First-principles data

Compound; Symmetry; Case; Method; Surface formation energy [J/m2]
Ta₆WMo₅(001) surface; Immm; 6.8 Å thick film; DFT (PBEsol); 3.08